Task: estimate the r2SCAN result for monoclinic Au3LaSi2 (C2/m).
Answer: bulk modulus 97 GPa